CsCdBr3 in P63/mmc, Se on Br's site | r2SCAN+rVV10, against HSE06's band edges | defect's donor level, below the conduction-band bottom: 2.81 eV | defect's acceptor level, above the valence-band top: 1.71 eV | defect's deepest level, from the nearer band edge: 1.71 eV
lanthanum zirconium selenide (La₂ZrSe₅) in Pnma, Hᵢ | r2SCAN, against HSE06's band edges | defect's donor level, below the conduction-band bottom: 0.72 eV | defect's acceptor level, above the valence-band top: 0.70 eV | defect's deepest level, from the nearer band edge: 0.70 eV
Ag2InAlTe4 in I-4, interstitial H | r2SCAN, against HSE06's band edges | defect's donor level, below the conduction-band bottom: 0.62 eV | defect's acceptor level, above the valence-band top: 0.85 eV | defect's deepest level, from the nearer band edge: 0.62 eV
K2BeO2 in P21/c, N on O's site | r2SCAN+rVV10, against HSE06's band edges | defect's donor level, below the conduction-band bottom: 4.44 eV | dopant's acceptor level above the valence-band top: 2.20 eV | defect's deepest level, from the nearer band edge: 2.20 eV
Sr2NI in R-3m, Te on I's site | r2SCAN+rVV10, against HSE06's band edges | defect's donor level, below the conduction-band bottom: 2.17 eV | defect's acceptor level, above the valence-band top: 0.67 eV | defect's deepest level, from the nearer band edge: 0.67 eV
RbAcS2 in R-3m, P on S's site | r2SCAN, against HSE06's band edges | defect's donor level, below the conduction-band bottom: 2.72 eV
lithium magnesium telluride (Li₄MgTe₃) in Ibca, Hᵢ | r2SCAN, against HSE06's band edges | defect's donor level, below the conduction-band bottom: 1.96 eV | defect's acceptor level, above the valence-band top: 1.37 eV | defect's deepest level, from the nearer band edge: 1.37 eV
Al₂H₃F₃ in R3̄, Be(Al) | r2SCAN, against HSE06's band edges | defect's donor level, below the conduction-band bottom: 1.42 eV | dopant's acceptor level above the valence-band top: 3.16 eV | defect's deepest level, from the nearer band edge: 1.42 eV